{"compound": "Pt₂Pd₄La₂B (101) surface", "space_group": "I4/mmm", "system": "LaPd₂Pt termination above B", "method": "DFT (r2SCAN)", "WF [eV]": 3.89}
{"compound": "Ni₂BiSr₅O₁₀ (001) surface", "space_group": "I4/mmm", "system": "SrBiO₂ termination above O", "method": "DFT (r2SCAN)", "WF [eV]": 3.14}
{"compound": "Cu₂Hg₀.₇₅Co₀.₂₅SnS₄", "space_group": "I4̄2m", "system": "configurationally random alloy", "method": "DFT (r2SCAN)", "formation energy per atom [eV/atom]": -0.40}
{"compound": "wurtzstannite HgCu₂GeS₄", "system": "point defect Hᵢ, in the growth that favours it most", "method": "r2SCAN with HSE06 band edges", "defect formation energy at mid-gap [eV]": 1.55}
{"compound": "Sn₃Ba (101̄1) surface", "space_group": "P6₃/mmc", "system": "2 Sn termination above Ba", "method": "DFT (r2SCAN)", "γ_surf [J/m2]": 0.35}
{"compound": "Bi2Fe0.5Al3.5O9", "space_group": "Pbam", "system": "random alloy", "method": "r2SCAN+U", "volume [Å³ per atom]": 12.2}
{"compound": "β-thorium tetrachloride", "system": "point defect Clᵢ", "method": "hybrid DFT (HSE06)", "(1+/1-) thermodynamic transition level above the valence band edge [eV]": 1.13, "(1+/1-) thermodynamic transition level below the conduction band edge [eV]": 4.19}
{"compound": "ZnInGaO₄", "space_group": "Cmcm, #63", "system": "Sm incorporated on the In sublattice, growth conditions giving the lowest defect formation energy", "method": "r2SCAN with HSE06 band edges", "defect formation energy at mid-gap [eV]": 0.74}
{"compound": "Ga₂Zn₂Cu₅ (010) surface", "space_group": "C2/m", "system": "Ga2Zn2Cu5 termination above Ga2Zn2Cu5", "method": "DFT (r2SCAN)", "change in distance of the outermost Ga atoms from the slab midplane on relaxation [Å]": 0.16, "change in distance of the outermost Zn atoms from the slab midplane on relaxation [Å]": -0.03}
{"compound": "mercury tungstate (HgWO₄)", "space_group": "C2/c", "system": "(110) surface, half a plane of Hg termination above O, from the bulk band edges", "method": "hybrid DFT (HSE06)", "EA [eV]": 4.22}
{"compound": "NaBC6H3F5", "space_group": "P21", "system": "(001) surface, ending in F over F and C", "method": "r2SCAN+rVV10", "γ_surf [J/m2]": 0.10}
{"compound": "CaB3O5(OH)", "space_group": "Pna21", "system": "(100) surface, ending in O over H, from the bulk band edges", "method": "hybrid DFT (HSE06)", "ionization potential (IP) [eV]": 8.23}
{"compound": "copper tetraborate (CuB₄O₇)", "space_group": "Cmcm", "system": "(110) surface, BO termination above 3 O, from the bulk band edges", "method": "DFT (r2SCAN)", "ionization potential (IP) [eV]": 7.34}
{"compound": "Ta₅Sb₄ (110) surface", "space_group": "I4/m", "system": "Sb termination above Ta", "method": "DFT (r2SCAN)", "isotropic surface stress f (tensile positive) [N/m]": 0.0}
{"compound": "silica (SiO₂)", "space_group": "Ibam", "system": "point defect Va_{O}⁰, site 8j at 0.08 0.29 0, O-rich", "method": "DFT (r2SCAN)", "energy of formation [eV]": 5.61}
{"compound": "Aurivillius-phase strontium bismuth niobate (110) surface", "space_group": "Cmc2₁", "system": "O termination above O, Bi and NbO", "method": "DFT (r2SCAN)", "energy of occupied surface states above the valence band maximum [eV]": 0.17, "isotropic surface stress f (tensile positive) [N/m]": -0.2}
{"compound": "La5AuSe4", "space_group": "Immm", "system": "(001) surface, ending in half a plane of LaSe over LaSe and LaAu", "method": "r2SCAN+rVV10", "WF [eV]": 2.48}
{"compound": "Os₄CeB₄ (110) surface", "space_group": "P4₂/n", "system": "Ce termination above B and, on the other side, B termination above Os", "method": "DFT (r2SCAN)", "averaged surface energy E_surf [J/m2]": 2.45, "half the trace of the mean surface stress tensor (tensile positive) [N/m]": -0.6}
{"compound": "Cu₂Ca₃O₄I₂", "space_group": "I4/mmm", "method": "r2SCAN+rVV10", "volume [Å³ per atom]": 17.5}
{"compound": "SnBa₃TeS₄", "space_group": "Cmcm", "system": "point defect Hᵢ, in the growth that favours it most", "method": "r2SCAN+rVV10 with HSE06 band edges", "defect formation energy at mid-gap [eV]": 1.60}
{"compound": "Ti1.5V0.5AlC", "space_group": "P63/mmc", "system": "random alloy", "method": "DFT (r2SCAN)", "volume [Å³ per atom]": 13.3}
{"compound": "Pt₂Si₃ (0001) surface", "space_group": "P6₃/mmc", "system": "half a plane of Si termination above Pt", "method": "DFT (r2SCAN)", "γ_surf [J/m2]": 1.32}
{"compound": "Al₂Cu₂Te₃Se", "space_group": "C2", "system": "point defect Hᵢ", "method": "r2SCAN+rVV10 with HSE06 band edges", "(1+/1-) thermodynamic transition level above the valence band edge [eV]": 0.60, "(1+/1-) thermodynamic transition level below the conduction band edge [eV]": 1.45}
{"compound": "AgVP2S6", "space_group": "P2/c", "method": "hybrid DFT (HSE06)", "calculated E_g (monolayer) [eV]": 1.79}